crystal, symmetry, case, functional, remark, result
SrCa3SiGe, Pm, -, r²SCAN, -, calculated bandgap energy 0.66 eV
Ta2Ru3Pd3, "Pmmm, orthorhombic", "substitutional Zn on the Pd site (Zn_Pd) (next to 2 Pd, 6 Ru and 4 Ta), 1-in-12 replacement", r2SCAN+rVV10, -, density of states within about 0.4 eV of the Fermi energy 0.655 states/eV per atom
Ta5Nb4Ru(101) surface, "P4/mmm, tetragonal", film thickness 9.5 Å, PBEsol, -, work function 3.66 eV
TiMoC2, "R-3m, rhombohedral", -, PBEsol, -, calculated bandgap energy 0.00 eV
La4PdNi(101) surface, "P4/mcc, tetragonal", film thickness 4.7 Å, HSE06, doubtful: it includes the strain energy of another functional's geometry, surface energy σ 0.70 J/m2
RhPd7, Fm-3m, "Cu substituting for Rh, 1 in 4", HSEsol, doubtful, M_tot per cell 18.28 μB
fluorite-type PtSn2(110) surface, -, film thickness 11.4 Å, HSE12s+SOC, -, work function 4.59 eV
BaPdP, -, "(11-20) film, about 8 Å thick (on the ordered crystal's own axes), with Ca for the outermost Ba", r²SCAN, -, work function 3.90 eV
1T-NbSe2, -, "substitutional Pb on the Nb site (Pb_Nb), 11.1% Pb doping", MN12-SX, doubtful: a reported test of magnetic order or of stability may not show what is said of it, density of states within about 0.4 eV of the Fermi energy 0.226 states/eV per atom
CoPtNi2Al4(110) surface, "P4mm, tetragonal", film thickness 6.1 Å, HSE06, doubtful, work function 4.93 eV
TiHfTaSe6, Cm, "sheet, 1 layer", HSE06+D3(BJ), -, calculated bandgap energy 0.00 eV
ordered TaSe0.25S2.75, "Pm, monoclinic", -, LDA, doubtful: it includes the strain energy of another functional's geometry, E_f -1.10 eV/atom
FeSeS(001) surface, "P213, cubic", film thickness 11.0 Å, HSE12, -, VBM depth below vacuum 6.30 eV
MnCo2Ga3, P4/mmm, "neutral Co-on-Mn antisite, 24-atom cell", r²SCAN, doubtful, mean outward relaxation of the nearest neighbours around the defect -0.006 Å; largest displacement magnitude among host-lattice atoms 0.024 Å
GeP, -, isolated sheet, MS0, -, VBM depth below vacuum 6.07 eV
ZrSnSe4, P21/m, -, LDA, -, calculated smallest valence-to-conduction band gap at the same k-point 0.838 eV
PtTiNb2S8, P3m1, "neutral O interstitial, 36-atom cell, from the pure elements", rVV10, -, ΔE_f -0.54 eV
Au2Ag7Sn3, "Amm2, orthorhombic", "substitutional Al on the Sn site (Al_Sn) (next to 6 Ag and 6 Sn), 1-in-9 replacement", PBEsol, -, substitution energy E_sub -0.32 eV
Ta3Si2, "P4/mbm, tetragonal", "neutral Si monovacancy (V_Si), Si-rich limit, 30-atom supercell", PBEsol, -, ΔE_f 2.00 eV
Ti4InSnC2, P-6m2, "neutral Ti-on-In antisite, 32-atom cell", OFR2, -, density of states within about 0.4 eV of the Fermi energy 0.549 states/eV per atom
Fe2AlB2 MAB phase, -, "substitutional Ni on the Fe site (Ni_Fe), 1-in-10 replacement", PBEsol+DMFT, -, largest persistent d-electron local moment in the paramagnet 0.756 μB; maximum short-time (τ = 0) d-shell moment 1.782 μB
HfMoN, "P3m1, trigonal", "neutral Hf monovacancy (V_Hf), 27-atom host supercell, chemical potentials taken from the elemental phases", TPSS, doubtful: it includes the strain energy of another functional's geometry, ΔE_f 3.94 eV
NiAuIn4(101) surface, "P4/mmm, tetragonal", film thickness 11.0 Å, PET-OMat-S (machine-learned potential), -, surface energy σ 0.57 J/m2
MgBeSnPbP4, "I-4, tetragonal", -, mBEEF, -, electron effective mass m* 0.37 m_e